First-principles data

tetragonal Al5Co2Ti [I4/mmm] was studied in r2SCAN, where its lattice constant a equals 3.881 Å and its lattice constant c equals 14.36 Å.